## hexagonal PoZr$_{35}$ in P-6m2
DFT-r2SCAN results
shear modulus: 35 GPa
Young's modulus: 94 GPa

## trigonal BrO$_9$Pb$_2$Sb$_3$ in P-3, start: r²SCAN
G0W0 from r2SCAN results
min. E$_g$^dir (G0W0, r2SCAN start): 4.02 eV
G₀W₀/r²SCAN gap difference E$_g$(direct) − E$_g$(fundamental): 0.23 eV

## trigonal CePt$_8$ intermetallic in P-31m
DFT-r2SCAN results
shear modulus: 51 GPa
Young's modulus: 143 GPa

## Sr3ONF in Imm2, (011) surface
DFT-r2SCAN results
remark: may be polar
specific surface energy: 0.78 J/m²

## La3Ti4O12 in Im-3, (110) surface
DFT-r2SCAN results
non-dissociative H$_2$ adsorption energy with the r2SCAN functional: -0.10 eV

## hexagonal BBa$_3$O$_3$Sb in P6$_3$/mmc
DFT-HSE06 results
computed electronic band gap: 2.35 eV

## K2VSbS5 in P21/m, (011) surface, slab: large
the study of adsorption in HSE06+D4 (starting from r2SCAN+rVV10's structures) results
adsorption energy of hydrogen from HSE06 with the D4 dispersion correction: -0.16 eV

## NbMo2O3 in P4/mmm, (110) surface
DFT-PBEsol results
specific surface energy: 2.41 J/m²

## rhombohedral AlGeTe in R-3m
DFT-HSE06 results
computed electronic band gap: 1.08 eV

## monoclinic lanthanum copper oxide (La$_{15}$CuO$_{24}$) in C2, (11-1)-oriented surface
DFT-r2SCAN results
specific surface energy: 0.77 J/m²

## Gd6Al9SiO23N in C2
DFT-r2SCAN results
E$_f$: -3.41 eV/atom

## Si16BC14N in I-42m
DFT-r2SCAN results
atomic volume: 10.4 Å3/atom

## NiAs-type magnesium selenide
DFT-HSE06 results
computed lowest direct bandgap: 3.38 eV
computed SOC-corrected band gap: 3.21 eV
experiment: MgSe (zinc blende, F-43m): band gap = 4.05 eV (300 K); MgSe (zincblende, F-43m): band gap = 4.0 eV

## TiNbMo in P3m1
derived from r2SCAN, and from the RPA on the lowest face (on RPBE's orbitals, with r2SCAN's relaxation) results
shear modulus × atomic spacing / surface energy (RPA): 4.7

## monoclinic yttrium magnesium zirconium oxide (Y$_2$MgZrO$_6$) in P2$_1$/c, (11-2)-oriented surface, against: GaAs
band alignment (HSE06, as a correction to r2SCAN) results
remark: about 0.4 eV less on a face of like energy
HSE06 limiting barrier height from GaAs at the most stable surface: 2.39 eV

## NiSnP2S6 in R3
r2SCAN+rVV10 results
bulk modulus B: 30 GPa

## cubic Ba$_2$O$_{12}$Si$_3$Ti$_2$ in P2$_1$3
DFT-r2SCAN results
shear modulus: 55 GPa
Young's modulus: 141 GPa

## InSnI3 in Pnma
DFT-r2SCAN results
atomic volume: 40.9 Å3/atom

## monoclinic potassium vanadium nitride (KVN$_2$) in C2/c
r2SCAN+rVV10 results
Wulff-shape surface energy Σγ_hkl A$_{hkl}$/ΣA_hkl: 0.68 J/m²
dominant facet family's share of the equilibrium crystal shape (ECS) area: 60 %
flatness of the equilibrium crystal habit: 3.66
elongation of the equilibrium crystal shape: 1.22
particle sphericity from the Wulff construction: 0.69
E$_{form}$ (5 nm NP): -0.834 eV/atom

## Zn13TiO14 in P1
DFT-r2SCAN results
E$_f$: -1.69 eV/atom

## tetragonal yttrium copper hydride (YCuH$_4$) in P4/nbm
DFT-r2SCAN results
atomic volume: 9.8 Å3/atom

## alpha-hafnium tungstate
DFT-r2SCAN results
D$_{calc}$: 5.80 g cm⁻³
decomposition energy ΔE$_d$ (compound minus competing phases): 40 meV per atom
E$_{coh}$ per atom: 6.77 eV/atom

## triclinic magnesium hafnium oxide (Mg$_2$Hf$_5$O$_{12}$) in P-1
DFT-HSE06 results
computed lowest direct bandgap: 6.35 eV
D$_{calc}$: 8.57 g cm⁻³
decomposition energy ΔE$_d$ (compound minus competing phases): 40 meV per atom

## orthorhombic scandium indium oxide (Sc$_3$InO$_6$) in Pcca
DFT-r2SCAN results
E$_f$: -3.34 eV/atom

## rhombohedral titanium iron silicide (TiFe$_5$Si$_2$) in R-3m
DFT-r2SCAN results
largest local moment: 2.83 μB
magnetisation μ$_{0M}$: 0.53 T
absolute spin polarisation at the Fermi level: 93 %
lowest energy among non-FM spin configurations, referenced to FM: 4.7 meV per magnetic atom

## orthorhombic AsSc$_4$Te$_3$ in Cmmm
r2SCAN+rVV10 results
E$_f$: -1.42 eV/atom

## rhombohedral AsPb$_2$SbSr in R3m
rev-vdW-DF2 results
computed electronic band gap: 0.24 eV

## triclinic Ag$_{23}$CdO$_{32}$P$_7$Pb in P1
r2SCANh results
magnetic moment per atom: 0.00 μB per atom

## HgZn2Be2S5 in C2, P on S's site
the study of a defect (r2SCAN+rVV10, against HSE06's band edges) results
formation energy of the defect with the Fermi level at mid-gap, under growth conditions that favour it: 1.38 eV

## hexagonal C$_{12}$Hf$_6$KO$_6$RbTi$_9$ in P-6c2
DFT-r2SCAN results
bulk modulus B: 161 GPa

## rhombohedral Cu$_3$Ga$_3$Hf$_7$Ir$_7$Li$_3$Sb$_4$ in R3
DFT-r2SCAN results
shear modulus: 57.2 GPa
Young's modulus: 152 GPa

## monoclinic Al₄SbSiTe₃ in C2/m, monoclinic
r2SCAN+D4 results
atomic volume: 29.8 Å3/atom